Computed values

Crystal, Space group, System, Theory, Remark, Result
Li3CeBi2, #164, "under biaxial strain of +1.5% in the (10-10) plane, other dimensions fixed", HISS, -, total magnetic moment per atom 0.17 Bohr magnetons per atom
Pb3TeO4I2, #38, -, DFT-PBEsol, doubtful, orientationally averaged effective hole mass (harmonic average) 1.232 m_e